| compound | symmetry | functional | result |
|---|---|---|---|
| SrBi | P63/mmc | r²SCAN+rVV10 | Vzz(Sr) -0.93 ×10²¹ V/m²; EFG asymmetry parameter η at the Sr site 0.00; Sr quadrupolar coupling constant CQ (absolute value) 6.85 MHz; highest nuclear quadrupole resonance frequency of strontium 1.14 MHz; Vzz(Bi) 107 ×10²¹ V/m²; EFG asymmetry parameter η at the Bi site 0.00 |
| AgCuMnCl6 | C2/c | r²SCAN+U | Ag local moment -0.09 μB; Cu local moment 0.58 μB; Mn local moment 3.97 μB |
| La6Rh2In | C2/m | r2SCAN | ε″ (interband, 3 eV) 12; ε″ (interband, 5 eV) 7.3 |
| Y3Al2 | P4/mbm | r2SCAN | real part of the dielectric function at 633 nm -5.5; Im(ε) at 633 nm 9.4 |